{"compound": "1,3-dimethylimidazol-2-ylidene adsorbed on amorphous SiO2 with 4.1 OH per nm²", "system": "adsorbed as the whole molecule, 0.69 per square nanometre", "method": "r2SCAN+rVV10", "remark": "one small patch, and a learned potential made the glass; the surface is metastable, as it has a lower form; at best metastable, as a reacted form is lower in r2SCAN+rVV10", "min. d(C–Si), adsorbate C to surface Si [Å]": 1.95, "largest change in carbon-nitrogen bond length on adsorption [Å]": -0.019}
{"compound": "alpha-Al2O3", "space_group": "R-3c", "system": "Sn on Al's site, charge +1, atom: Al with 6 O at 1.83 to 2.04 Å, 2.8 Å from the defect", "method": "PBEsol ΔSCF on r2SCAN geometries", "remark": "such values missed their lab check, which had only other elements", "change in aluminum 2p binding energy from its perfect-crystal value [eV]": 0.59}
{"compound": "β-Si3N4(0001) with 6.0 F and 6.0 NH per nm²", "system": "recoil ejection of NH from the surface, kick 50° from the outward normal at a random open azimuth to the group NH as a whole, which has 2 N-Si bonds to the surface and whose N lies 1.32 Å below the highest atom, 1.50 nm² cell at 0 K", "method": "r2SCAN", "remark": "on a coarse k-mesh that may miss the band edges", "computed electronic band gap of the surface slab before the recoil impulse [eV]": 4.95}
{"compound": "CH3NH* dissociation to CH3* + NH* on β-Mo2N(001) (Mo/N termination)", "method": "rev-vdW-DF2", "r(C···N) of the scissile bond in the transition structure [Å]": 1.98, "magnitude of the TS imaginary frequency with the slab atoms held fixed [1/cm]": 649, "net atomic Bader charges summed over the adsorbate in the transition state [e]": -0.74, "ZPE correction to Ea,fwd [eV]": -0.14}
{"compound": "SrCdGe", "space_group": "Pnma", "system": "r2SCAN structure, axes b < a < c", "method": "r2SCAN + SOC", "remark": "its Fermi surface is small, so slight doping could change this greatly", "Sharvin conductance per unit area through the (001) plane [×10¹⁵ S/m²]": 0.0515, "Sharvin conductance per unit area through the (100) plane [×10¹⁵ S/m²]": 0.0353, "Sharvin conductance per unit area through the (010) plane [×10¹⁵ S/m²]": 0.0439, "Sharvin conductance per unit area through the (110) plane [×10¹⁵ S/m²]": 0.0417, "Sharvin conductance per unit area through the (101) plane [×10¹⁵ S/m²]": 0.0464, "Sharvin conductance per unit area through the (011) plane [×10¹⁵ S/m²]": 0.0464}
{"compound": "gas-phase negative ion formation via e⁻ + TaClBr → TaBr + Cl⁻", "method": "PBE0-D3(BJ)//ωB97X-D3(BJ)", "remark": "not checked against measurements; includes a large, rough spin-orbit shift; a ground state's spin is unsure", "thermochemical threshold at 0 K [eV]": 1.79}
{"compound": "polar Pca2₁ phase of Hf0.5Zr0.5O2 with 12.5 cat.% V and N on 6.25% of anion sites", "system": "zero stress, one Hf14Zr14V4O60N4 special quasirandom structure (SQS)", "method": "PBEsol", "remark": "not checked against measurements", "computed band gap Eg (counting any defect levels) [eV]": 2.07}
{"compound": "bare m-HfO2(-111) surface", "system": "F atom (in C4F5; bonded to C, and to Hf of the surface) of reacted hexafluorobutadiene (split into C4F5 (on Hf and O) and F (on Hf)), surface coverage 0.76 nm⁻²", "method": "r2SCAN+rVV10", "remark": "other products may be lower", "bond distance R(F–C) [Å]": 1.41, "fluorine–hafnium bond distance to the surface [Å]": 2.39, "vertical offset Δz from the highest non-H atom of the pre-adsorption surface [Å]": 1.4}
{"compound": "TiN(100) (bare) versus OH-terminated a-SiO2 at 4.1 per nm²", "system": "initial uptake of MoCl5 after the inhibitor (tert-butyl)(dimethylamino)dimethylsilane (100 Pa; a full layer wherever it stays), precursor partial pressure 10 Pa", "method": "transition-state theory on r2SCAN+rVV10 (no better than guessing on published processes)", "remark": "this method missed its lab check on sticking probabilities; first steps on ideal surfaces, not a film's selectivity; one patch of a glass that a learned potential made; the slab has a lower form; this approach missed its lab check on selectivity", "log10(rate on TiN(100) / rate on SiO2) at 250 °C": 11.6}
{"compound": "I loss from cyclo[CH(SiI3)CHCHCHCH]* to the surface, giving cyclo[CH(SiI2)CHCHCHCH]* + I*, on Ni/Si-terminated NiSi(111)", "method": "rev-vdW-DF2", "remark": "this method missed its lab check", "ETS − EIS, with the adsorbed reactant as initial state [eV]": 0.34, "transition-state energy referenced to the vapor-phase reactant [eV]": -1.79}
{"compound": "an O vacancy in amorphous In-Zn oxide (In:Zn = 1:3)", "method": "HSE06 (relaxed in HSE06)", "remark": "a learned potential made the glass; probably too shallow; leaves out levels buried in the valence band; some of its traps are shallow in r2SCAN, and may ionise in a larger cell", "σ of the occupied KS defect level over sites, charge 0 [eV]": 0.25}
{"compound": "Ca-substituted wurtzite ZnO (25% cation-site substitution)", "system": "(0001) film, εxx = εyy = -3%, single SQS cell (Zn36Ca12O48)", "method": "r2SCAN+rVV10", "average Born effective charge of Zn perpendicular to the c axis [e]": 2.00, "mean BEC of Zn along c [e]": 2.09, "average Born effective charge of Ca perpendicular to the c axis [e]": 2.28, "mean BEC of Ca along c [e]": 2.33, "average Born effective charge of O perpendicular to the c axis [e]": -2.07, "mean BEC of O along c [e]": -2.15}
{"compound": "Sr adatom on free-standing graphene with a hexavacancy (one six-membered ring missing) whose 6 rim atoms are replaced by N", "method": "RPBE on r2SCAN+rVV10 geometries", "remark": "the same calculation in r2SCAN+rVV10 missed its lab check", "adsorption energy at the most stable site, relative to the isolated atom (positive = bound) [eV]": 6.71, "relative energy of the deepest site (zero: adatom on pristine sheet) [eV]": -6.35}
{"compound": "gas-phase reaction AgMe → Ag + Me", "method": "PBE0-D3(BJ)", "d(Ag-C) to the leaving ligand in the reactant [Å]": 2.091, "total Mayer-Wiberg bond order to the leaving ligand": 0.95, "relaxed force constant (1/compliance constant) of the scissile bond [N/m]": 164, "QTAIM charge of the leaving ligand in the reactant [e]": -0.20, "electronic dissociation energy to unrelaxed fragments [kJ/mol]": 205}
{"compound": "one Ta atom on free-standing monolayer 1H-TaS2 with one Ta vacancy", "method": "rev-vdW-DF2", "remark": "the same calculation in r2SCAN+rVV10 missed its lab check", "adsorption energy at the most stable site, relative to the isolated atom (positive = bound) [eV]": 13.68, "most favourable site energy per Ta atom relative to bulk Ta [eV]": -5.42, "relative energy of the deepest site (zero: adatom on pristine sheet) [eV]": -6.34}
{"compound": "SiCl3_ads → SiCl2_ads + Cl_ads on silicon-terminated Mo5Si3(110)", "method": "optB88-vdW//rev-vdW-DF2", "remark": "the same calculation in rev-vdW-DF2 missed its lab check", "ETS − EIS, with the adsorbed reactant as initial state [eV]": 0.32}
{"compound": "Pt in place of one Mo atom 1.1 Å below the Si-terminated tetragonal MoSi2(112) surface", "method": "r2SCAN+rVV10 on rescaled rev-vdW-DF2 geometries", "remark": "the same calculation in rev-vdW-DF2 missed its lab check on pure metals", "Pt_Mo defect formation energy with chemical potentials from solid Pt and solid Mo [eV]": 0.53, "energy of segregation from the corresponding site 5.0 Å deep to this site (negative if favorable) [eV]": -1.04}
{"compound": "(1-100) GaN capped with Si3N4", "system": "N atom (bonded to 1 H at 1.02 Å and 2 Si at 1.69 to 1.71 Å; 5.0 Å into the amorphous Si3N4 from the interface) in a stack", "method": "HSE06", "remark": "one small model of the interface", "ground-state intrinsic atomic orbital (IAO) charge on the nitrogen atom [e]": -1.04}
{"compound": "the reaction Co(acac)3* → Co(acac)2* + acac* on Co/Si-terminated CoSi(100)", "system": "acac: acetylacetonate", "method": "RPBE//rev-vdW-DF2", "remark": "no saddle, and the path may rise further", "peak energy of the proposed reaction pathway with respect to the gaseous reactant [eV]": 1.28}
{"compound": "tetragonal ditungsten nitride (W2N)", "space_group": "I41/amd", "system": "Si randomly substituted for W, mean over directions with stationary atoms, defect-to-lattice-site ratio 6.2:100, or 9% of the tungsten positions", "method": "LDA + Kubo-Greenwood on PBEsol geometries", "remark": "not checked against measurements; many defects may have changed form on relaxing", "residual (zero-temperature) resistivity [μΩ-cm]": 113, "specific residual resistivity of the defects ρ0/c [μΩ cm per % of sites]": 18}
{"compound": "monoclinic gallium sesquioxide", "system": "v_Ga defect, Ga site with O coordination number 4 and average bond distance 1.84 Å, supercell moment 1 μB for charge -2, 0 μB for charge -3, metastable atomic arrangement for charge -3", "method": "HSE06", "remark": "one charge is never the lowest (negative U); an unsure charge correction; the host also self-traps holes; such energies were too low in their lab check", "vertical transition energy for radiative hole capture, initial charge state -3 [eV]": 1.10, "vertical photoionisation energy for hole release from charge state -2 [eV]": 3.63}
{"compound": "2×1-reconstructed (100) face of germanium with one hydrogen atom chemisorbed on every dimer atom", "system": "band of the antisymmetric C-H stretch of CH3 bonded to N (the higher in wavenumber of 2 such; 3 modes per cell) at the reacting site after the step Ge-H* + Hf(NMe2)4 → Ge-Hf(NMe2)3* + HNMe2, cell covering 1.3 square nanometres", "method": "PBEsol", "remark": "not checked against measurements; the product may have lower forms", "IR band intensity per simulation cell (electric field along the surface normal) [km/mol]": 2.8}
{"compound": "elementary step CH2C(O)O* + * → CH2* + CO2* on Ru(0001)", "method": "r2SCAN+rVV10//rev-vdW-DF2", "remark": "not checked against measurements", "ΔE_rxn (species adsorbed separately) [eV]": 0.27}
{"compound": "gaseous Bi(SH)3", "system": "name: tris(sulfanyl)bismuth", "method": "ωB97M-V//ωB97X-D3(BJ)", "remark": "not checked against measurements", "IP_vert [eV]": 9.15, "first adiabatic ionization energy [eV]": 8.57, "EA (vertical) [eV]": 0.67, "adiabatic electron affinity [eV]": 1.51, "vertical photodetachment energy of the anion [eV]": 3.00}
{"compound": "gas-phase ion-pair formation e⁻ + NEtMe → NEt⁺ (rearranged) + CH3⁻ + e⁻", "system": "parent molecule: ethylmethylaminyl radical", "method": "PBE0-D3(BJ)//ωB97X-D3(BJ)", "remark": "not checked against measurements", "thermochemical threshold at 0 K [eV]": 10.08}
{"compound": "am-InGaZnO4", "system": "Zn atom (bonded to 4 O; 3.48 Å from the defect) at interstitial H (charge -1; as H on metal; nearest metals Ga at 1.8 Å, In at 2.0 Å, Ga at 2.9 Å, In at 2.9 Å and In at 3.0 Å)", "method": "r2SCAN", "remark": "such values missed their lab check; a learned potential made the glass; usually not the lowest form at this charge", "nuclear quadrupole coupling constant C_Q of ⁶⁷Zn [MHz]": -25.6, "quadrupole asymmetry parameter η": 0.73}
{"compound": "CuCl2 (001)", "system": "reaction Cu(hfac)2* → Cu vacancy + Cu(hfac)2(g) at a top Cu atom (originally bonded to 4 Cl), simulation cell with a 1.67 nm² cross-section parallel to the surface", "method": "r2SCAN+rVV10", "remark": "not checked against measurements; a lower magnetic state may exist; its electronic state is in doubt", "E_des of the etch product [eV]": 1.21}
{"compound": "CH3NCH2 adsorbed on Si-terminated ZrSi2(021) (axes c < a < b)", "method": "rev-vdW-DF2", "remark": "this method missed its lab check", "binding energy to the surface (negative if bound) [eV]": -1.79, "formation energy taking CH4(g), NH3(g) and H2(g) as reference states [eV]": 1.32}
{"compound": "an O vacancy holding one H in amorphous In-Ga-Zn oxide (In:Ga:Zn = 4:2:3)", "system": "charge 0, with H bonded to Zn at 1.64 Å, In at 2.15 Å, and 2.78 Å from the nearest O", "method": "r2SCAN", "remark": "a learned potential made the glass", "Bader charge of H [e]": -0.46}
{"compound": "zinc-blende aluminium arsenide", "system": "Co_Al defect, charge state -1, 3 unpaired electrons", "method": "HSE06", "isotropic on-site force constant of Co [eV/Å²]": 8.7}
{"compound": "CH3NH* → CH2NH* + H* on Al/Ir-terminated IrAl(110)", "method": "r2SCAN+rVV10//rev-vdW-DF2", "remark": "not checked against measurements", "ΔE_rxn (species adsorbed separately) [eV]": -0.35}
{"compound": "monoclinic HfO2 (P21/c) missing 1.56% of its O atoms, with the resulting vacancies uncompensated", "system": "unstrained Hf32O63 supercell", "method": "r2SCAN+rVV10", "mean Z* of Hf [e]": 5.10, "mean Z* of O [e]": -2.59}